Simulation summary

Formula & Space group & Case & Method & Remark & Result \\
\hline
silver mercury aluminum telluride AgHg2AlTe4 & I-42m & - & HSE06 + SOC & - & S (undoped, 600 K) -444 μV K⁻¹; S (undoped, 900 K) -290 μV K⁻¹ \\
Pb3SbBr3 & P21/m & - & r2SCAN+rVV10 & - & average on-site force constant of Pb 51 N/m; average on-site force constant of Sb 90 N/m; average on-site force constant of Br 34 N/m \\
Nd3AgSiS7 & P63 & - & r2SCAN & - & elastic modulus c11 118 GPa; elastic modulus c12 40.7 GPa; elastic modulus c13 50.7 GPa; elastic modulus c33 125 GPa; elastic modulus c44 35.6 GPa \\
rubidium magnesium telluride Rb2MgTe2 & Ibam & at 300 K & r2SCAN+rVV10 & - & third-order force as a percentage of the second-order force for classical thermal displacements 25; percentage contribution of four-phonon processes to the scattering of heat-carrying phonons 14; off-diagonal contribution to lattice thermal conductivity in percent 12 \\
Fe3TeO8 & P2 & - & r2SCAN+U & without LO-TO splitting & ω_max(Γ) 732 cm^-1 \\
Ta7Fe6 & R-3m & - & r2SCAN & - & sum of the elastic compliance constants s11 and s12 at 0 K 2.44 1/TPa; s13(0 K) -0.86 1/TPa; s33(0 K) 3.62 1/TPa \\
TiP2S6 & R3 & - & r2SCAN+rVV10 and r2SCAN & - & highest electromechanical coupling k² in the thickness-shear mode 0.2 %; maximum effective transverse piezoelectric coefficient e31,f 0.08 C m⁻²; maximum thin-film energy harvesting figure of merit 0.06 GPa \\
lanthanum lutetium beryllium sulfide La3LuBeS7 & P63 & - & r2SCAN & - & centroid of the La-projected phonon DOS 101 cm^-1; centroid of the Lu-projected phonon DOS 116 cm^-1; centroid of the Be-projected phonon DOS 435 cm^-1; centroid of the S-projected phonon DOS 225 cm^-1 \\
scheelite-type YVO4 & - & holes & r2SCAN + SOC & - & absolute Seebeck coefficient S(T = 600 K) at doping level N = 1e+18 cm⁻³ 814 μV K⁻¹; absolute Seebeck coefficient S(T = 600 K) at doping level N = 1e+19 cm⁻³ 616 μV K⁻¹; absolute Seebeck coefficient S(T = 600 K) at doping level N = 1e+20 cm⁻³ 418 μV K⁻¹; absolute Seebeck coefficient S(T = 600 K) at doping level N = 1e+21 cm⁻³ 226 μV K⁻¹ \\
BiIn3S4 & Cc & - & r2SCAN+rVV10 & - & volume per atom 25 A^3/atom \\
silver indium gallium telluride AgInGa4Te8 & C2 & electrons & HSE06 + SOC & - & peak thermoelectric power factor per relaxation time at 300 K 3.3 ×10¹⁰ W/(m K² s); peak thermoelectric power factor per relaxation time at 600 K 9.7 ×10¹⁰ W/(m K² s); peak thermoelectric power factor per relaxation time at 900 K 18 ×10¹⁰ W/(m K² s) \\
V3Fe intermetallic & Pm-3n & - & r2SCAN & - & per-axis rms displacement of V atoms from equilibrium at 298 K 0.065 Å; per-axis rms displacement of Fe atoms from equilibrium at 298 K 0.062 Å \\
calcium zirconium vanadium oxide CaZrV2O8 & I-4m2 & - & HSE06 & - & optical permittivity ε_opt 4.13; refractive index (RI) 2.03; birefringence magnitude 0.209; reflectance in the transparent region below the gap 0.116; electronic polarizability 18.4 Å³ per formula unit \\
BiAlRhO6 & P-31c & - & r2SCAN & - & rms displacement of O along c at 298 K 0.079 Å; u_rms of O perpendicular to c at 298 K 0.072 Å \\
YPS & Pnma & - & r2SCAN & - & vibrational free energy at 50 K 41 meV per atom; vibrational free energy at 100 K 39 meV per atom; vibrational free energy at 200 K 26 meV per atom; vibrational free energy at 298 K 3 meV per atom; vibrational free energy at 600 K -109 meV per atom; vibrational free energy at 1000 K -315 meV per atom \\
hafnium nickel silicide HfNiSi & F-43m & at 300 K & r2SCAN & - & heat-carrier mean free path (median) 440 nm; v_median of heat-carrying phonons 3.1 km s⁻¹; median phonon lifetime (heat-carrying modes) 130 ps \\